| Formula | Symmetry | Theory | Remark | Energy relative to the I41/amd structure [meV/atom] |
|---|---|---|---|---|
| SrSi2 | P-3m1 | WC | doubtful: it includes the strain energy of another functional's geometry | 12.93 |
| YVO4 | P4/nbm | rSCAN | doubtful: it includes the strain energy of another functional's geometry | 73.12 |
| AuCu | Pmma | EAM (force field) | - | 1.89 |